DFT results

## Cs2 In3 (I4/mmm, tetragonal), crystal structure from r2SCAN
r²SCAN + Boltzmann transport with a constant mean free path results
remark: not checked against measurements; its Fermi surface is small, so slight doping could change this greatly; it has a gap, or nearly one, in some functional, so may be no metal
[ρ(B) − ρ(0)]/ρ(0) (orbital, B ⊥ J, mean of three axes, Bλ = 100 T nm): 9.5 %
[ρ(B) − ρ(0)]/ρ(0) (orbital, B ⊥ J, mean of three axes, Bλ = 1000 T nm): 380 %
orbital contribution to the longitudinal magnetoresistance at Bλ = 100 T nm, averaged over x, y and z: 3.0 %
orbital contribution to the longitudinal magnetoresistance at Bλ = 1000 T nm, averaged over x, y and z: 17 %

## Au3 In1 (Pmmn, orthorhombic), at the r2SCAN equilibrium geometry, lattice constants ordered a < c < b
LAK + Boltzmann transport with a constant mean free path results
remark: not checked against measurements
[ρ(B) − ρ(0)]/ρ(0) (orbital, B ⊥ J, mean of three axes, Bλ = 100 T nm): 2.7 %
[ρ(B) − ρ(0)]/ρ(0) (orbital, B ⊥ J, mean of three axes, Bλ = 1000 T nm): 51 %
orbital contribution to the longitudinal magnetoresistance at Bλ = 100 T nm, averaged over x, y and z: 1.4 %
orbital contribution to the longitudinal magnetoresistance at Bλ = 1000 T nm, averaged over x, y and z: 21 %

## Ni1 P1 Rh1 (P4/nmm, tetragonal), crystal structure from r2SCAN
r²SCAN with spin–orbit coupling + Boltzmann transport with a constant mean free path results
remark: not checked against measurements
[ρ(B) − ρ(0)]/ρ(0) (orbital, B ⊥ J, mean of three axes, Bλ = 100 T nm): 1.0 %
[ρ(B) − ρ(0)]/ρ(0) (orbital, B ⊥ J, mean of three axes, Bλ = 1000 T nm): 39 %
orbital contribution to the longitudinal magnetoresistance at Bλ = 100 T nm, averaged over x, y and z: 0.88 %
orbital contribution to the longitudinal magnetoresistance at Bλ = 1000 T nm, averaged over x, y and z: 23 %

## B2 YCd (Pm-3m, cubic), crystal structure from r2SCAN
LAK + Boltzmann transport with a constant mean free path results
remark: not checked against measurements
[ρ(B) − ρ(0)]/ρ(0) (orbital, B ⊥ J, mean of three axes, Bλ = 100 T nm): 1.3 %
[ρ(B) − ρ(0)]/ρ(0) (orbital, B ⊥ J, mean of three axes, Bλ = 1000 T nm): 24 %
orbital contribution to the longitudinal magnetoresistance at Bλ = 100 T nm, averaged over x, y and z: 0.30 %
orbital contribution to the longitudinal magnetoresistance at Bλ = 1000 T nm, averaged over x, y and z: 5.9 %

## Ni3Sn (P63/mmc), r2SCAN structure
LAK + Boltzmann transport with a constant mean free path results
remark: not checked against measurements
[ρ(B) − ρ(0)]/ρ(0) (orbital, B ⊥ J, mean of three axes, Bλ = 100 T nm): 1.2 %
[ρ(B) − ρ(0)]/ρ(0) (orbital, B ⊥ J, mean of three axes, Bλ = 1000 T nm): 32 %
orbital contribution to the longitudinal magnetoresistance at Bλ = 100 T nm, averaged over x, y and z: 0.61 %
orbital contribution to the longitudinal magnetoresistance at Bλ = 1000 T nm, averaged over x, y and z: 14 %

## L12 NbRu3 (Pm-3m), r2SCAN structure
HSE06 + Boltzmann transport with a constant mean free path results
remark: not checked against measurements
[ρ(B) − ρ(0)]/ρ(0) (orbital, B ⊥ J, mean of three axes, Bλ = 100 T nm): 0.66 %
[ρ(B) − ρ(0)]/ρ(0) (orbital, B ⊥ J, mean of three axes, Bλ = 1000 T nm): 19 %
orbital contribution to the longitudinal magnetoresistance at Bλ = 100 T nm, averaged over x, y and z: 0.32 %
orbital contribution to the longitudinal magnetoresistance at Bλ = 1000 T nm, averaged over x, y and z: 5.6 %

## Au4 Ca5 (P21/c, monoclinic), r²SCAN geometry, c < a < b setting
LAK + Boltzmann transport with a constant mean free path results
remark: not checked against measurements
[ρ(B) − ρ(0)]/ρ(0) (orbital, B ⊥ J, mean of three axes, Bλ = 100 T nm): 4.7 %
[ρ(B) − ρ(0)]/ρ(0) (orbital, B ⊥ J, mean of three axes, Bλ = 1000 T nm): 92 %
orbital contribution to the longitudinal magnetoresistance at Bλ = 100 T nm, averaged over x, y and z: 2.9 %
orbital contribution to the longitudinal magnetoresistance at Bλ = 1000 T nm, averaged over x, y and z: 38 %

## NiAs2 (nickel diarsenide) (Pbca, orthorhombic), r2SCAN-relaxed structure, a < b < c
PBEsol + Boltzmann transport with a constant mean free path results
remark: not checked against measurements
[ρ(B) − ρ(0)]/ρ(0) (orbital, B ⊥ J, mean of three axes, Bλ = 100 T nm): 3.4 %
[ρ(B) − ρ(0)]/ρ(0) (orbital, B ⊥ J, mean of three axes, Bλ = 1000 T nm): 100 %
orbital contribution to the longitudinal magnetoresistance at Bλ = 100 T nm, averaged over x, y and z: 1.1 %
orbital contribution to the longitudinal magnetoresistance at Bλ = 1000 T nm, averaged over x, y and z: 16 %

## h-ZrRuP (P-62m), r2SCAN structure
HSE06 + Boltzmann transport with a constant mean free path results
remark: not checked against measurements
[ρ(B) − ρ(0)]/ρ(0) (orbital, B ⊥ J, mean of three axes, Bλ = 100 T nm): 1.6 %
[ρ(B) − ρ(0)]/ρ(0) (orbital, B ⊥ J, mean of three axes, Bλ = 1000 T nm): 32 %
orbital contribution to the longitudinal magnetoresistance at Bλ = 100 T nm, averaged over x, y and z: 0.72 %
orbital contribution to the longitudinal magnetoresistance at Bλ = 1000 T nm, averaged over x, y and z: 15 %

## Ga5 Zr3 (Cmcm, orthorhombic), structure optimized with r2SCAN, axes chosen so that c > a > b
HSE06 + Boltzmann transport with a constant mean free path results
remark: not checked against measurements
[ρ(B) − ρ(0)]/ρ(0) (orbital, B ⊥ J, mean of three axes, Bλ = 100 T nm): 3.0 %
[ρ(B) − ρ(0)]/ρ(0) (orbital, B ⊥ J, mean of three axes, Bλ = 1000 T nm): 58 %
orbital contribution to the longitudinal magnetoresistance at Bλ = 100 T nm, averaged over x, y and z: 1.3 %
orbital contribution to the longitudinal magnetoresistance at Bλ = 1000 T nm, averaged over x, y and z: 22 %

## Ga13 Nb5 (Cmmm, orthorhombic), r²SCAN geometry, c < a < b setting
r²SCAN + Boltzmann transport with a constant mean free path results
remark: not checked against measurements
[ρ(B) − ρ(0)]/ρ(0) (orbital, B ⊥ J, mean of three axes, Bλ = 100 T nm): 3.7 %
[ρ(B) − ρ(0)]/ρ(0) (orbital, B ⊥ J, mean of three axes, Bλ = 1000 T nm): 95 %
orbital contribution to the longitudinal magnetoresistance at Bλ = 100 T nm, averaged over x, y and z: 1.2 %
orbital contribution to the longitudinal magnetoresistance at Bλ = 1000 T nm, averaged over x, y and z: 17 %

## Ca1 Pd1 Si1 (P21/c, monoclinic), structure optimized with r2SCAN, axes chosen so that c > a > b
PBEsol + Boltzmann transport with a constant mean free path results
remark: not checked against measurements
[ρ(B) − ρ(0)]/ρ(0) (orbital, B ⊥ J, mean of three axes, Bλ = 100 T nm): 2.0 %
[ρ(B) − ρ(0)]/ρ(0) (orbital, B ⊥ J, mean of three axes, Bλ = 1000 T nm): 52 %
orbital contribution to the longitudinal magnetoresistance at Bλ = 100 T nm, averaged over x, y and z: 1.0 %
orbital contribution to the longitudinal magnetoresistance at Bλ = 1000 T nm, averaged over x, y and z: 21 %